Calculated properties

| Crystal | Symmetry | Case | measured | Functional | Remark | Highest optical phonon frequency at Γ [cm⁻¹] |
|---|---|---|---|---|---|---|
| CdPTe3 | C2/m, No. 12 | - | - | PBE+D3(BJ) | without LO-TO splitting | 377 |
| CdZnS2 | P-4m2 | -4.5% uniaxial strain along [100], other dimensions held | - | MACE-MPA-0 (machine-learned potential) | without LO-TO splitting | 312 |
| tin dioxide | P42/nmc, No. 137 | - | SnO2 (rutile, P42/mnm): highest zone-centre phonon 782 cm⁻¹ (single crystal, B2g, Raman active) | GGA-PBEsol | without LO-TO splitting | 703 |
| C2HfSi | P63mc, No. 186 | constrained to the TiSiC2 lattice | - | GGA-PBEsol | without LO-TO splitting | 939 |
| AsMgNa | P4/nmm, No. 129 | - | - | GGA-PBE | without LO-TO splitting | 304 |
| TiNb3Li4 | Im-3m | - | - | GGA-PBEsol | without LO-TO splitting | 486 |
| CuMgO8W2 | P2, No. 3 | - | - | PET-OMat-S (machine-learned potential) | without LO-TO splitting | 836 |
| HfN2Ti | P-6m2, No. 187 | - | - | GGA-PBEsol | without LO-TO splitting | 691 |